| formula | space group | method | remark | E_f [eV atom⁻¹] |
|---|---|---|---|---|
| monoclinic C2H12B2N2 | P2_1/c | PBEsol+D3(BJ) | doubtful: it includes the strain energy of another functional's geometry | -0.34 |
| orthorhombic In4GaAsSb4 | Imm2 | DFT (LDA) | doubtful: it includes the strain energy of another functional's geometry | -0.10 |
| Sn3Ge5Pb6 | Cm | PET-MAD-S 1.6 (machine-learned potential) | - | 0.16 |
| monoclinic Ta2NbW2V4 | C2/m | BLYP | doubtful: it includes the strain energy of another functional's geometry | 0.00 |
| V3WCo2Ge3 | Amm2 | SevenNet-l3i5 (machine-learned potential) | doubtful: it relaxed to a cell whose proportions differ from the given one's by over 8% | -0.27 |
| LiAg2MoO3F3 | R3 | DFT (r2SCAN) | - | -1.98 |
| tetragonal Co4PtAl3 | P4mm | hybrid DFT (HSE06) | doubtful: it includes the strain energy of another functional's geometry | -0.46 |
| monoclinic SnGa4Te7 | Pc | DFT (r2SCAN) | - | -0.38 |
| hexagonal Ta2Rh2GaAl | P-6m2 | hybrid DFT (HSE06) | - | -0.70 |
| C18H12AuS12 | P-1 | optB86b-vdW | doubtful: it includes the strain energy of another functional's geometry | 0.05 |
| MgSc2N | P63/mmc | DFT-PBEsol | - | -1.06 |
| HgZn4S3Se2 | Imm2 | DFT-PBEsol | - | -0.64 |
| Mg4NiSTe4 | I-4 | LAK | doubtful: it includes the strain energy of another functional's geometry | -0.86 |
| tetragonal In4PAsSb2 | I-42m | DFT (r2SCAN) | - | -0.28 |
| Ba2FePtO6 | Fm-3m | DFT (r2SCAN) | - | -1.97 |
| cubic Tl2LiAlH6 | Fm-3m | LAK | - | -0.02 |